Computed values

When W2Co2CuAl3 in Pmmm, No. 47 is calculated with GGA-PBE, the atomic volume is 13 Å³ per atom.
We ran GGA-PBEsol on ordered HgSe0.5Te0.5 in R-3m, No. 166 and found that its density of states within about 0.2 eV of the Fermi energy is 0.602 states/eV per atom and its mean Fermi speed is 6.333 10⁵ m/s.